| Compound | Space group | Case | Theory | Result |
|---|---|---|---|---|
| AgMg8Cd7Te16 | Pm | (120) surface | r2SCAN | surface energy γ 0.29 J/m^2 |
| Pd₃Se₄ | Fd3̄m | (111) surface plane | r2SCAN | electron work function 4.99 eV |
| LiB₂₆N₂₆ | P3̄ | - | r²SCAN+D4 | formation energy -1.35 eV per atom |
| Mo4GaAlB4 | P2/c | (010) surface, slab: large | BEEF-vdW, on RPBE's structures | E_ads of CO (BEEF-vdW) -0.89 eV |